DFT results

LDA gives Al4BrClI2Se4 [No. 1] (remark: doubtful) a directional harmonic mean hole mass ⟨1/mh*⟩⁻¹ of 0.699 m₀.
Experiment gives CdS (phase not stated) a hole mass of 0.8 m_e (weighted average). mBJ predicts that zinc-blende cadmium sulphide has a directional harmonic mean hole mass ⟨1/mh*⟩⁻¹ of 0.548 m₀.
r2SCAN+rVV10 gives Ba3O3S4Ti2 [No. 173] a directional harmonic mean hole mass ⟨1/mh*⟩⁻¹ of 4.069 m₀.
SG4 predicts that Cd3Zn2Te4Se [Cm] has a directional harmonic mean hole mass ⟨1/mh*⟩⁻¹ of 0.150 m₀.
mBEEF gives C24H14N2O2Te2 [No. 14] (remark: doubtful) a directional harmonic mean hole mass ⟨1/mh*⟩⁻¹ of 4.939 m₀.
rVV10 gives CS2 [Cmce] (remark: doubtful) a directional harmonic mean hole mass ⟨1/mh*⟩⁻¹ of 1.047 m₀.
LDA gives rhombohedral perovskite potassium niobium oxide (-4.5% biaxial strain in (11-20), no Poisson relaxation) (remark: doubtful) a directional harmonic mean hole mass ⟨1/mh*⟩⁻¹ of 1.313 m₀.
TPSS gives AsKO6Zr2 [No. 38] (pressurized to 6 GPa) a directional harmonic mean hole mass ⟨1/mh*⟩⁻¹ of 1.830 m₀.
r2SCAN gives Sn4Pb2STe5 [P3m1] a directional harmonic mean hole mass ⟨1/mh*⟩⁻¹ of 0.074 m₀.
rVV10 predicts that C4H6N2S3 [No. 14] (remark: doubtful) has a directional harmonic mean hole mass ⟨1/mh*⟩⁻¹ of 4.308 m₀.
PBEsol predicts that SrCaCu4O4 (strontium calcium copper oxide) [No. 119] has a directional harmonic mean hole mass ⟨1/mh*⟩⁻¹ of 0.595 m₀.
PBEsol predicts that HPRb [No. 1] (remark: doubtful) has a directional harmonic mean hole mass ⟨1/mh*⟩⁻¹ of 2.355 m₀.
PBEsol predicts that tetragonal perovskite BTO (remark: doubtful) has a directional harmonic mean hole mass ⟨1/mh*⟩⁻¹ of 1.181 m₀.
optB88-vdW predicts that K2BaIrO4 (potassium barium iridium oxide) [No. 119] (remark: doubtful) has a directional harmonic mean hole mass ⟨1/mh*⟩⁻¹ of 3.402 m₀.
r2SCAN+D4 gives C8H4As2 [No. 14] a directional harmonic mean hole mass ⟨1/mh*⟩⁻¹ of 1.662 m₀.
r2SCAN+rVV10 predicts that HfPt2S2Se4 [Cm] has a directional harmonic mean hole mass ⟨1/mh*⟩⁻¹ of 1.246 m₀.
r2SCAN+D3(BJ) predicts that C4H4Cl2 [P-1] (at 3 GPa) (remark: doubtful) has a directional harmonic mean hole mass ⟨1/mh*⟩⁻¹ of 1.906 m₀.
TASK predicts that CO2 [P42/mnm] (at 1.5 GPa) (remark: doubtful) has a directional harmonic mean hole mass ⟨1/mh*⟩⁻¹ of 2.798 m₀.
PBEsol+D3(BJ) predicts that LuAgS2 [I41md] has a directional harmonic mean hole mass ⟨1/mh*⟩⁻¹ of 0.557 m₀.
r2SCAN predicts that Cl2HNa [No. 58] (under uniaxial strain of +4.5% in the [010] direction) has a directional harmonic mean hole mass ⟨1/mh*⟩⁻¹ of 1.359 m₀, an energy relative to the unstrained structure of 2.971 meV per atom and a σ (uniaxial, tension positive) of 0.974 GPa.
r2SCAN gives NaLi3O4 (sodium lithium oxide) [No. 1] (P1-ordered) (remark: doubtful) a directional harmonic mean hole mass ⟨1/mh*⟩⁻¹ of 2.975 m₀.
r2SCAN predicts that monoclinic yttria has a directional harmonic mean hole mass ⟨1/mh*⟩⁻¹ of 1.357 m₀.
optB88-vdW gives Ca3MgO12 (calcium magnesium oxide) [No. 5] a directional harmonic mean hole mass ⟨1/mh*⟩⁻¹ of 2.333 m₀.
PBEsol gives Al5As4InP2 [No. 156] a directional harmonic mean hole mass ⟨1/mh*⟩⁻¹ of 0.268 m₀ and a median ħω of optical transitions of 4.239 eV.
r2SCAN+D3(BJ) predicts that AlAsSSi [No. 156] (+1% biaxial strain parallel to (0001)) has a directional harmonic mean hole mass ⟨1/mh*⟩⁻¹ of 0.480 m₀, a median ħω of optical transitions of 5.101 eV, an energy relative to the unstrained structure of 2.157 meV per atom and a half-trace of the in-plane stress tensor (compression negative) of 1.549 GPa.
PBEsol gives Y6WO12 (yttrium tungsten oxide) [No. 148] (uniaxial strain ∥ [0001]: +2%, transverse dimensions constant) a directional harmonic mean hole mass ⟨1/mh*⟩⁻¹ of 2.163 m₀, an energy relative to the unstrained structure of 3.897 meV per atom and a σ (uniaxial, tension positive) of 4.900 GPa.
HSE06 gives LaGdO3 [P2/c] (remark: doubtful) a directional harmonic mean hole mass ⟨1/mh*⟩⁻¹ of 1.179 m₀.
PBEsol gives dolomite-type C2CdMgO6 [No. 148] (under uniaxial strain of -4.5% in the [11-20] direction) (remark: doubtful) a directional harmonic mean hole mass ⟨1/mh*⟩⁻¹ of 2.450 m₀.
When unstrained SiC (3C, F-43m) is measured, the hole mass is 0.45 m_e. PBEsol gives 3C-silicon carbide (+2% biaxial strain in (111), no Poisson relaxation) a directional harmonic mean hole mass ⟨1/mh*⟩⁻¹ of 0.504 m₀, an energy relative to the unstrained structure of 14.53 meV per atom and a half-trace of the in-plane stress tensor (compression negative) of 11.07 GPa.
r2SCAN predicts that actinium(III) oxide [No. 164] (-1% biaxial strain parallel to (0001)) (remark: doubtful) has a directional harmonic mean hole mass ⟨1/mh*⟩⁻¹ of 1.231 m₀.
PBEsol+D3(BJ) predicts that BaS [Pm-3m] (at 3 GPa) (remark: doubtful) has a directional harmonic mean hole mass ⟨1/mh*⟩⁻¹ of 0.356 m₀.
r2SCAN+D3(BJ) predicts that MgSn2ZnO4 (magnesium tin zinc oxide) [No. 44] (remark: doubtful) has a directional harmonic mean hole mass ⟨1/mh*⟩⁻¹ of 0.845 m₀.